DFT results

Calculations on Heusler Ni<sub>2</sub>ZrIn in #225 (r²SCAN geometry) with LAK yield a G/A (ballistic) across (001) of 0.628 ×10¹⁵ S/m², a G/A (ballistic) across (110) of 0.690 ×10¹⁵ S/m² and a G/A (ballistic) across (111) of 0.738 ×10¹⁵ S/m².

Calculations on copper(II) selenide (CuSe) in #63 (r²SCAN geometry, a < b < c setting) with r2SCAN + SOC yield a G/A (ballistic) across (001) of 0.123 ×10¹⁵ S/m², a G/A (ballistic) across (100) of 0.398 ×10¹⁵ S/m², a G/A (ballistic) across (010) of 0.367 ×10¹⁵ S/m², a G/A (ballistic) across (110) of 0.383 ×10¹⁵ S/m², a G/A (ballistic) across (101) of 0.389 ×10¹⁵ S/m² and a G/A (ballistic) across (011) of 0.342 ×10¹⁵ S/m².

Calculations on epsilon1-copper germanide in #59 (cell chosen so that a < b) with TASK (remark: not checked against measurements) yield a G/A (ballistic) across (111) of 0.798 ×10¹⁵ S/m² and a ballistic conductance per area, mean over all planes of 0.791 ×10¹⁵ S/m².

Calculations on half-Heusler MgNiBi in #216 with DFT (PBEsol) (remark: not checked against measurements) yield a G/A (ballistic) across (001) of 0.663 ×10¹⁵ S/m², a G/A (ballistic) across (110) of 0.653 ×10¹⁵ S/m², a G/A (ballistic) across (111) of 0.678 ×10¹⁵ S/m² and a ballistic conductance per area, mean over all planes of 0.665 ×10¹⁵ S/m².

With HSE06 hybrid DFT, we obtain for Ta<sub>2</sub>Co in #140 (r²SCAN geometry) a G/A (ballistic) across (001) of 0.559 ×10¹⁵ S/m², a G/A (ballistic) across (100) of 0.576 ×10¹⁵ S/m², a G/A (ballistic) across (110) of 0.587 ×10¹⁵ S/m², a G/A (ballistic) across (101) of 0.580 ×10¹⁵ S/m² and a G/A (ballistic) across (111) of 0.596 ×10¹⁵ S/m².

Calculations on ScCoB<sub>4</sub> in #55 (at the r2SCAN equilibrium geometry, lattice constants ordered c < a < b) with DFT (PBEsol) yield a G/A (ballistic) across (001) of 0.408 ×10¹⁵ S/m², a G/A (ballistic) across (100) of 0.407 ×10¹⁵ S/m², a G/A (ballistic) across (010) of 0.409 ×10¹⁵ S/m², a G/A (ballistic) across (110) of 0.417 ×10¹⁵ S/m², a G/A (ballistic) across (101) of 0.409 ×10¹⁵ S/m² and a G/A (ballistic) across (011) of 0.405 ×10¹⁵ S/m².

With r2SCAN meta-GGA, we obtain for HfAu<sub>3</sub> in #59 (r²SCAN meta-GGA geometry, axes labelled b, c, a from longest to shortest) a G/A (ballistic) across (111) of 0.513 ×10¹⁵ S/m².

Calculations on RbAu<sub>3</sub>Ga<sub>2</sub> in #62 (r2SCAN-optimized geometry with lattice parameters b < c < a) with LAK yield a G/A (ballistic) across (001) of 0.162 ×10¹⁵ S/m², a G/A (ballistic) across (100) of 0.207 ×10¹⁵ S/m², a G/A (ballistic) across (010) of 0.318 ×10¹⁵ S/m², a G/A (ballistic) across (110) of 0.311 ×10¹⁵ S/m², a G/A (ballistic) across (101) of 0.175 ×10¹⁵ S/m² and a G/A (ballistic) across (011) of 0.267 ×10¹⁵ S/m².

With LAK, we obtain for LaCuAl<sub>3</sub> in #107 (r²SCAN geometry) a G/A (ballistic) across (001) of 0.325 ×10¹⁵ S/m², a G/A (ballistic) across (100) of 0.396 ×10¹⁵ S/m², a G/A (ballistic) across (110) of 0.367 ×10¹⁵ S/m², a G/A (ballistic) across (101) of 0.396 ×10¹⁵ S/m² and a G/A (ballistic) across (111) of 0.370 ×10¹⁵ S/m².

Calculations on Li<sub>2</sub>AgSn<sub>2</sub> in #141 (r²SCAN geometry) with LAK yield a G/A (ballistic) across (001) of 0.259 ×10¹⁵ S/m², a G/A (ballistic) across (100) of 0.370 ×10¹⁵ S/m², a G/A (ballistic) across (110) of 0.350 ×10¹⁵ S/m², a G/A (ballistic) across (101) of 0.370 ×10¹⁵ S/m² and a G/A (ballistic) across (111) of 0.350 ×10¹⁵ S/m².

With LAK, we obtain for B20 RhSi in P213 (r2SCAN structure) a G/A (ballistic) across (001) of 0.0942 ×10¹⁵ S/m², a G/A (ballistic) across (110) of 0.0968 ×10¹⁵ S/m² and a G/A (ballistic) across (111) of 0.0983 ×10¹⁵ S/m².

Calculations on BaRh3Pb6 in Cmcm (r2SCAN structure, axes c < a < b) with HSE06 hybrid DFT yield a G/A (ballistic) across (111) of 0.395 ×10¹⁵ S/m².

Calculations on WCoB in #62 (after r2SCAN structural relaxation, unit cell with b < a < c) with DFT (PBEsol) yield a G/A (ballistic) across (001) of 0.158 ×10¹⁵ S/m², a G/A (ballistic) across (100) of 0.169 ×10¹⁵ S/m², a G/A (ballistic) across (010) of 0.237 ×10¹⁵ S/m², a G/A (ballistic) across (110) of 0.222 ×10¹⁵ S/m², a G/A (ballistic) across (101) of 0.170 ×10¹⁵ S/m² and a G/A (ballistic) across (011) of 0.231 ×10¹⁵ S/m².

With LAK, we obtain for Li<sub>2</sub>BaMg<sub>2</sub>Ge<sub>2</sub> in #166 (r²SCAN geometry) (remark: its Fermi surface is small, so slight doping could change this greatly) a G/A (ballistic) across (0001) of 0.0126 ×10¹⁵ S/m², a G/A (ballistic) across (10-10) of 0.0136 ×10¹⁵ S/m², a G/A (ballistic) across (11-20) of 0.0136 ×10¹⁵ S/m² and a G/A (ballistic) across (10-11) of 0.0136 ×10¹⁵ S/m².

With LAK, we obtain for La2Ni2I in P-6m2 (r2SCAN structure) (remark: without dispersion, so weakly bound layers or chains may lie too far apart) a G/A (ballistic) across (0001) of 0.159 ×10¹⁵ S/m², a G/A (ballistic) across (10-10) of 0.396 ×10¹⁵ S/m², a G/A (ballistic) across (11-20) of 0.388 ×10¹⁵ S/m² and a G/A (ballistic) across (10-11) of 0.381 ×10¹⁵ S/m².

With r2SCAN meta-GGA, we obtain for hcp Zn in P63/mmc (r2SCAN structure) a G/A (ballistic) across (0001) of 0.836 ×10¹⁵ S/m², a G/A (ballistic) across (10-10) of 0.710 ×10¹⁵ S/m², a G/A (ballistic) across (11-20) of 0.758 ×10¹⁵ S/m² and a G/A (ballistic) across (10-11) of 0.767 ×10¹⁵ S/m².

Calculations on Nb4N5 in I4/m (r2SCAN structure) with LAK yield a G/A (ballistic) across (001) of 0.754 ×10¹⁵ S/m², a G/A (ballistic) across (100) of 0.250 ×10¹⁵ S/m², a G/A (ballistic) across (110) of 0.265 ×10¹⁵ S/m², a G/A (ballistic) across (101) of 0.686 ×10¹⁵ S/m² and a G/A (ballistic) across (111) of 0.636 ×10¹⁵ S/m².

With RPBE, we obtain for indium (In) in #139 (remark: not checked against measurements) a G/A (ballistic) across (001) of 0.963 ×10¹⁵ S/m², a G/A (ballistic) across (100) of 0.904 ×10¹⁵ S/m², a G/A (ballistic) across (110) of 0.956 ×10¹⁵ S/m², a G/A (ballistic) across (101) of 0.943 ×10¹⁵ S/m², a G/A (ballistic) across (111) of 0.927 ×10¹⁵ S/m² and a ballistic conductance per area, mean over all planes of 0.935 ×10¹⁵ S/m².

With LAK, we obtain for CaAu in #63 (r²SCAN meta-GGA geometry, axes labelled b, c, a from longest to shortest) a G/A (ballistic) across (111) of 0.555 ×10¹⁵ S/m².

With r2SCAN meta-GGA, we obtain for HfNi<sub>4</sub>P<sub>2</sub> in #136 (r²SCAN geometry) a G/A (ballistic) across (001) of 0.667 ×10¹⁵ S/m², a G/A (ballistic) across (100) of 0.600 ×10¹⁵ S/m², a G/A (ballistic) across (110) of 0.620 ×10¹⁵ S/m², a G/A (ballistic) across (101) of 0.652 ×10¹⁵ S/m² and a G/A (ballistic) across (111) of 0.640 ×10¹⁵ S/m².

With r2SCAN meta-GGA, we obtain for Hf3Ni2Si3 in Cmcm (r2SCAN structure, axes a < b < c) a G/A (ballistic) across (001) of 0.446 ×10¹⁵ S/m², a G/A (ballistic) across (100) of 0.315 ×10¹⁵ S/m², a G/A (ballistic) across (010) of 0.448 ×10¹⁵ S/m², a G/A (ballistic) across (110) of 0.345 ×10¹⁵ S/m², a G/A (ballistic) across (101) of 0.332 ×10¹⁵ S/m² and a G/A (ballistic) across (011) of 0.442 ×10¹⁵ S/m².

Calculations on LuPtGa in #62 (after r2SCAN structural relaxation, unit cell with b < a < c) with r2SCAN + SOC yield a G/A (ballistic) across (001) of 0.312 ×10¹⁵ S/m², a G/A (ballistic) across (100) of 0.547 ×10¹⁵ S/m², a G/A (ballistic) across (010) of 0.494 ×10¹⁵ S/m², a G/A (ballistic) across (110) of 0.531 ×10¹⁵ S/m², a G/A (ballistic) across (101) of 0.492 ×10¹⁵ S/m² and a G/A (ballistic) across (011) of 0.459 ×10¹⁵ S/m².

Calculations on LaRh<sub>3</sub>Si<sub>2</sub> in #74 (at the r2SCAN equilibrium geometry, lattice constants ordered c < a < b) with HSE06 hybrid DFT yield a G/A (ballistic) across (001) of 0.132 ×10¹⁵ S/m², a G/A (ballistic) across (100) of 0.215 ×10¹⁵ S/m², a G/A (ballistic) across (010) of 0.161 ×10¹⁵ S/m², a G/A (ballistic) across (110) of 0.209 ×10¹⁵ S/m², a G/A (ballistic) across (101) of 0.181 ×10¹⁵ S/m² and a G/A (ballistic) across (011) of 0.143 ×10¹⁵ S/m².

With DFT (PBEsol), we obtain for V3PN in Cmcm (remark: not checked against measurements) a G/A (ballistic) across (111) of 0.781 ×10¹⁵ S/m² and a ballistic conductance per area, mean over all planes of 0.726 ×10¹⁵ S/m².